Simulation summary

With PBE0-D3(BJ), we obtain for gaseous YCp3(SMe2) a r$_{min}$(Y–C), centre to ligand of 2.684 Å, a maximum Y-C distance between the central atom and its ligands of 2.733 Å, a coordination bond length Y-S, central atom to ligand of 2.901 Å, a partial charge on the central Y from IAO population analysis of 1.11 e and a Bader charge of the central Y atom of 1.93 e.

With PBE0-D3(BJ), we obtain for gaseous YCp2(NHMe) a r$_{min}$(Y–C), centre to ligand of 2.632 Å, a maximum Y-C distance between the central atom and its ligands of 2.642 Å, a coordination bond length Y-N, central atom to ligand of 2.149 Å, a partial charge on the central Y from IAO population analysis of 1.24 e and a Bader charge of the central Y atom of 1.99 e.

Calculations on gaseous YCp⁻ (doublet, anion of: (cyclopentadienyl)yttrium) with ωB97X-D3(BJ) yield a shortest central atom–ligand distance d(Y–C) of 2.562 Å and a longest center-to-ligand Y–C distance of 2.677 Å.

Calculations on gaseous [YPh3]2 with PBE0-D3(BJ) yield a r$_{min}$(Y–C), centre to ligand of 2.309 Å, a maximum Y-C distance between the central atom and its ligands of 2.776 Å, a partial charge on the central Y from IAO population analysis of 1.14 e, a Bader charge of the central Y atom of 2.00 e and a central atom–central atom distance of 4.108 Å.